HSE06+D3 predicts that a sheet of Sr2SeBr2 in R-3m (2 layers) has an ionisation energy of 7.4 eV.